Simulation summary

Formula; Symmetry; Case; Functional; Remark; Result; measured
Nb₂V₅Mo₅; C2/m, #12; neutral vanadium vacancy (next to 6 Mo, 4 Nb and 4 V), 36-atom host supercell, chemical potentials taken from the elemental phases; GGA-PBEsol; -; formation energy 4.0 eV; -
TaWMo₃; I4mm, #107; vanadium incorporated on the W sublattice, sublattice concentration 1/5; GGA-PBEsol; -; DOS within ~0.4 eV of EF 0.447 states/eV per atom; -
La2Rh4NiAs3; C222; -; r²SCAN; -; "DOS within ~0.4 eV of EF 0.664 states/eV per atom; spin polarization P close to the Fermi level -18.41 %; max. atomic spin moment ms 0.692 μ_B"; -
LaIn₂S₄; Cmmm, #65; -; GGA-PBEsol; -; formation energy per atom -1.0 eV atom⁻¹; -
InCuHfSe₃; P2₁/m, #11; -; r²SCAN; -; formation energy per atom -0.9 eV atom⁻¹; -
Mn₃NiSn₈; P422, #89; -; MACE-MPA-0 (machine-learned potential); not the ground state; formation energy per atom 0.0 eV atom⁻¹; -
U₃O₈ (triuranium octoxide); P-31m, #162; -; PBEsol+U; doubtful; "DOS within ~0.4 eV of EF 0.532 states/eV per atom; spin polarization P close to the Fermi level 99.98 %"; -
Sr₂Zn₃Ga₄Ge; P-4m2, #115; -; r2SCAN+D3(BJ); -; DOS within ~0.4 eV of EF 0.302 states/eV per atom; -
Hf₃VO₈; C2/m, #12; -; r²SCAN; -; max. atomic spin moment ms 0.882 μ_B; -
(10-10) Hf₃Zr₃AuSb₂ surface; P-62m, #189; 13.3 Å thick layer; HSE06; -; vacuum work function 4.1 eV; -
ScAuGa; P-6m2, #187; neutral Au-on-Sc antisite (site 2 of 2), supercell of 36 atoms; rev-vdW-DF2; -; DOS within ~0.4 eV of EF 0.506 states/eV per atom; -
α-tin monosulfide; -; Ca incorporated on the Sn sublattice, sublattice concentration 1/16; GW (G0W0 from r2SCAN); -; "calculated width of the largest electronic gap close to EF 1.344 eV; calculated E_LUMO − E_HOMO 1.344 eV"; undoped SnS (orthorhombic, Pnma): band gap 1.08 eV